[r²SCAN] LaRhGa (P-62m), (10-10) surface, 12.3 Å film: density of states within about 0.2 eV of the Fermi level = 0.720 states/eV per atom
[LDA] Sn6CuLa2 (Amm2) (remark: doubtful): density of states within about 0.2 eV of the Fermi level = 0.240 states/eV per atom
[PBEsol] UIr2Ge2 (P4/nmm), (100) surface, 4.1 Å film (remark: not the ground state): density of states within about 0.2 eV of the Fermi level = 1.409 states/eV per atom, spin polarisation near the Fermi level = 61.34 %
[HSE06] RhTeS2 (R-3m), (11-20) slab, film 7.1 angstroms in thickness: density of states within about 0.2 eV of the Fermi level = 0.214 states/eV per atom
[LDA] ZrNi2Cu (I4/mmm): density of states within about 0.2 eV of the Fermi level = 0.428 states/eV per atom, mean Fermi velocity = 4.318 10⁵ m/s
[r²SCAN] InRh3Mg2 (P4/mmm), (110) slab, film 4.4 angstroms in thickness: density of states within about 0.2 eV of the Fermi level = 1.187 states/eV per atom
[HSE06] CuP4, (010)-oriented film, approximately 7 Å thick, with As on the outermost P sites: density of states within about 0.2 eV of the Fermi level = 0.248 states/eV per atom
[HISS] Pd6Pt2Nb (C2/m), (001) slab, film 11.8 angstroms in thickness: density of states within about 0.2 eV of the Fermi level = 0.490 states/eV per atom
[r²SCAN+SOC] TaNbW2 (P4/mmm), (110) surface, 9.1 Å film: density of states within about 0.2 eV of the Fermi level = 0.819 states/eV per atom
[LDA] GaAu (Pnma): density of states within about 0.2 eV of the Fermi level = 0.243 states/eV per atom
[rVV10] TaZr2Se6 (R-3), two-dimensional structure, number of layers: 2 (remark: doubtful: the average over energy may be far from the value at the Fermi level itself, and can even change the other way): density of states within about 0.2 eV of the Fermi level = 0.445 states/eV per atom
[HSE06] LaBa3S4 (P2/c), (010) slab, film 8.7 angstroms in thickness: density of states within about 0.2 eV of the Fermi level = 0.443 states/eV per atom
[r²SCAN] Mn3Nb2Ta (P4/mmm): density of states within about 0.2 eV of the Fermi level = 0.282 states/eV per atom
[r²SCAN+D3(BJ)-ATM] V5Nb3 (Cmmm): density of states within about 0.2 eV of the Fermi level = 1.325 states/eV per atom
[r²SCAN] Pt5Ti (Cmmm), (100) slab, film 3.9 angstroms in thickness: density of states within about 0.2 eV of the Fermi level = 0.624 states/eV per atom
[HISS] GaZnAg3Mg (P21/m), (100) slab, film 14.8 angstroms in thickness (remark: doubtful): density of states within about 0.2 eV of the Fermi level = 0.282 states/eV per atom
[PBEsol] Cu2LiSi (Fm-3m), (110) slab, film 6.0 angstroms in thickness: density of states within about 0.2 eV of the Fermi level = 0.414 states/eV per atom
[LDA] GaPt3 (I4/mcm): density of states within about 0.2 eV of the Fermi level = 0.542 states/eV per atom
[rev-vdW-DF2] InPd2SrSi (P4/nmm), (100) slab, film 8.7 angstroms in thickness: density of states within about 0.2 eV of the Fermi level = 0.671 states/eV per atom
[rev-vdW-DF2] Ta5Te2 (I4/mmm), sheet, 1 layer: density of states within about 0.2 eV of the Fermi level = 0.689 states/eV per atom
[r²SCAN+SOC] Cu2Pd6Ge (C2/m): density of states within about 0.2 eV of the Fermi level = 0.424 states/eV per atom
[PBEsol] Mn2TaHf (P4/mmm), (110) slab, film 4.3 angstroms in thickness: density of states within about 0.2 eV of the Fermi level = 1.316 states/eV per atom, spin polarisation near the Fermi level = -41.63 %, largest spin moment on one atom = 1.649 μB
[LDA] PtNi2 (C2/m): density of states within about 0.2 eV of the Fermi level = 1.663 states/eV per atom, spin polarisation near the Fermi level = -61.67 %, largest spin moment on one atom = 0.675 μB
[r²SCAN] MnMoSc2 (P4mm), (110) slab, film 6.4 angstroms in thickness: density of states within about 0.2 eV of the Fermi level = 0.907 states/eV per atom
[HSE06] Ir2Co (I4/mmm), (110) surface, 9.4 Å film: density of states within about 0.2 eV of the Fermi level = 0.530 states/eV per atom, spin polarisation near the Fermi level = -3.33 %, largest spin moment on one atom = 2.305 μB
[PBEsol] Nb2ZrN (P4/nmm), (100) slab, film 8.2 angstroms in thickness: density of states within about 0.2 eV of the Fermi level = 0.863 states/eV per atom
[PBEsol] Pt4Fe (I4/m), (100) slab, film 6.1 angstroms in thickness: density of states within about 0.2 eV of the Fermi level = 1.099 states/eV per atom, spin polarisation near the Fermi level = 5.07 %, largest spin moment on one atom = 3.301 μB
[LDA] Bi2AuAs, (11-20)-oriented film, around 10 Å in thickness, indices relative to the ordered structure's axes (remark: doubtful): density of states within about 0.2 eV of the Fermi level = 0.438 states/eV per atom
[v2-sregTM] InGa3 (I4/mmm): density of states within about 0.2 eV of the Fermi level = 0.377 states/eV per atom, mean Fermi velocity = 14.90 10⁵ m/s
[MS-B86bl] TiPtSi2 (Pmn21): density of states within about 0.2 eV of the Fermi level = 0.383 states/eV per atom
[HSE12s] AlIn2La6 (P-62m), (10-10) slab, film 7.3 angstroms in thickness: density of states within about 0.2 eV of the Fermi level = 1.295 states/eV per atom
[HSE06] Ti4AuC2As (P-6m2), (11-20) surface, 6.2 Å film: density of states within about 0.2 eV of the Fermi level = 0.418 states/eV per atom